## La$_2$NiCu [Amm2, No. 38]
PBEsol results
density of states within about 0.2 eV of the Fermi level: 1.000 states/eV per atom
mean Fermi velocity: 2.956 10⁵ m/s

## AuCl$_3$ (gold(III) chloride) [P2$_1$/c, No. 14], at 0.5 GPa
r2SCAN+D3(BJ) results
longest distance from Cl to its first shell of neighbours: 2.352 Å
change in volume: -3.573 %

## CsICl$_6$ [R$\bar{3}$, No. 148]
DD-RSH-CAM results
onset of strong absorption (10 per μm): 4.523 eV
reflectance at 589 nm: 12.03 %
refractive index at 589 nm: 2.062
extinction coefficient at 589 nm: 0.000
refractive index at 193 nm: 2.925
extinction coefficient at 193 nm: 0.817

## cubic perovskite SrNbO3 [Pm-3m], +1% biaxial strain in the (001) plane
optB88-vdW results
calculated band gap: 0.00 eV

## LaSnHfAs$_3$ [P2$_1$/m, No. 11]
r²SCAN results
remark: doubtful: this method may have relaxed the cell to another structure than the given one
volume: 24.8 Å³ per atom

## CdAl$_2$C [P6$_3$/mmc, No. 194]
AM05 results
energy of formation: 0.07 eV per atom

## Sr$_2$WTiO$_6$ [C2/m, No. 12]
HSE06 results
density of states within about 0.2 eV of the Fermi level: 0.241 states/eV per atom
shear modulus (Hill average): 97.50 GPa
Young's modulus (Hill average): 251.2 GPa
Poisson's ratio (Hill average): 0.288
longitudinal speed of sound in a polycrystal: 6.909 km/s
transverse speed of sound in a polycrystal: 3.771 km/s

## TiCuSi [P6$_3$/mmc, No. 194]
OFR2 results
density of states within about 0.2 eV of the Fermi level: 0.405 states/eV per atom

## InGa$_3$Al$_2$N$_6$ [C222, No. 21], -1% biaxial strain in the (001) plane
PBEsol results
energy relative to the unstrained cell: 1.780 meV/atom
mean in-plane stress, positive in tension: -2.465 GPa

## Hf$_7$TiC$_2$N$_2$ [Pmm2, No. 25]
MACE-MPA-0 (machine-learned potential) results
energy of formation: -0.97 eV per atom

## Cu6Sn [R-3m]
PBEsol results
energy of formation: 0.03 eV per atom

## NbFeIrNi [Pmmm, No. 47], -4.5% biaxial strain in the (001) plane, other dimensions held
SCAN+rVV10 results
density of states within about 0.2 eV of the Fermi level: 0.447 states/eV per atom
mean Fermi velocity: 4.655 10⁵ m/s
spin polarisation near the Fermi level: -43.73 %
largest spin moment on one atom: 1.858 μB

## GaAlSe$_3$ [Cmc2$_1$, No. 36], -1.2% biaxial strain in the (010) plane
r2SCAN+D3(BJ) results
lattice constant a: 3.734 Å
lattice constant b: 19.61 Å
lattice constant c: 6.104 Å
density: 4.959 g/cm³
mean distance to the nearest neighbour: 2.397 Å
shortest distance from Al to its first shell of neighbours: 2.488 Å

## MnAl6 [Cmcm], +1.2% shear strain between [001] and [100]
HSE06 results
calculated band gap: 0.00 eV
measured: unstrained MnAl6 (Cmcm): band gap 0 eV (metallic, no gap)

## Ta$_8$Hg [I4/mmm, No. 139], on the lattice of Ta8Zn
PBEsol results
calculated band gap: 0.00 eV

## CsCoTiO$_4$ [Cm, No. 8]
PBE+U results
lattice constant a: 11.56 Å
lattice constant b: 9.384 Å
lattice constant c: 5.768 Å
β of the conventional cell: 118.5 °